DFT results

Cs2Rb2BeAsP (space group R3m), biaxial ε_∥ = +1.5%, (0001) plane; r2SCAN (remark: doubtful); static permittivity 8.7
Be4SO3 (space group Amm2), +2% biaxial strain in the (001) plane, other dimensions held; r2SCAN; mean distance to the nearest neighbour 1.710 Å; shortest distance from Be to its first shell of neighbours 1.606 Å; longest distance from Be to its first shell of neighbours 1.827 Å
CsK2Au3Bi2 (space group R-3m); SevenNet-l3i5 (machine-learned potential); energy of formation -0.40 eV per atom
LuScAu2O6 (space group P2/m), biaxial ε_∥ = +3%, (100) plane; HISS; calculated band gap 2.32 eV